intermetallic Y₂In (P6₃/mmc, hexagonal); r2SCAN meta-GGA; average interband ε_2 from 800 to 2500 nm 23.7; average C_abs/V of a small sphere in water (λ = 700–1350 nm) 5.65 μm² per μm³; average C_abs/V of a small sphere in water (λ = 400–700 nm) 18.4 μm² per μm³
Nb₄ZnSi (niobium zinc silicide) (P4/mcc, tetragonal), (310) surface; r2SCAN meta-GGA; E_vac − E_F 3.9 eV